Computed values

Task: estimate the r2SCAN+rVV10 result for Ti<sub>2</sub>Co<sub>3</sub>Al<sub>3</sub> (space group P4mm, #99).
Answer: density of states N(E) averaged over approximately E<sub>F</sub> ± 0.4 eV 0.571 states/eV per atom